Calculated properties

r²SCAN run on a-InGaZnO (In:Ga:Zn = 1:4:1), O atom (neighbours Ga at 1.87 Å (which has 4 O), Ga at 1.92 Å (4 O), Ga at 1.93 Å (3 O); 2.7 Å from the defect) at an O vacancy holding one H (charge 0; as H on metal; the missing O was bonded to 1 In and 2 Ga; nearest metals Ga at 1.7 Å, In at 2.2 Å, Ga at 2.9 Å, Ga at 3.2 Å and Ga at 3.6 Å) (remark: not checked against measurements; a learned potential made the glass; it may ionize in a larger cell; this form is never the stable one in HSE06) finished: ¹⁷O Fermi contact term = -147 MHz, ¹⁷O hyperfine principal value (smallest in magnitude) = -133 MHz, intermediate-magnitude ¹⁷O A-tensor principal component = -134 MHz, largest-magnitude ¹⁷O A-tensor principal component = -174 MHz
RPBE//rev-vdW-DF2 run on surface step Al(CH₃)₂Cl* + ZrI₄* → Al(CH₃)₂ClI* + ZrI₃* at the Al-terminated (110) facet of D0_23-type ZrAl₃ (remark: only an estimate, as no saddle converged) finished: E_a relative to separately adsorbed reactants = 0.97 eV
r2SCAN-D4/SMD//B3LYP-D4 run on the aqueous cleavage of the W-O bond of WO2(OH)-OWO2OH (a cluster model of WO3) by F⁻, 4 further explicit waters, etchant at 1 mol/L, a path on which the metal first binds the new group (remark: this method missed its lab check; includes the metal's uptake of water; the metal may hold too few waters; forms with a further bridge, which can be much lower, were left out) finished: ΔG_PC relative to isolated reactants (T = 25 °C) = -73.0 kJ/mol
r²SCAN run on amorphous In-Zn-O with In:Zn = 1:2, O atom (bonded to 1 In and 3 Zn; to 2 In and 2 Zn without the defect; 3.69 Å from the defect) at interstitial H (charge -1; as a hydroxyl; nearest metals Zn at 2.7 Å, In at 2.7 Å, Zn at 2.8 Å, Zn at 3.1 Å and Zn at 3.1 Å) (remark: such values missed their lab check; a learned potential made the glass; it may ionize in a larger cell; metals trap two of the electrons, and in HSE06 such forms are almost never as stable as charge +1; includes a lasting rearrangement of the glass) finished: oxygen-17 quadrupolar coupling C_Q = -2.40 MHz, asymmetry parameter η of the electric field gradient tensor = 0.72